Compound, Symmetry, Functional, Screening parameter μ [Å⁻¹]
magnesium gallium aluminum telluride (MgGaAlTe4), #82, a fit to the RPA's screening (on r2SCAN's bands), 1.12
MgSc2O4, Pnma, a fit to the RPA's screening (on r2SCAN's bands), 1.41
rock-salt ZnO, Fm-3m, a fit to the RPA's screening (on r2SCAN's bands), 1.50
La2Si2O7, #14, a fit to the RPA's screening (on r2SCAN's bands), 1.38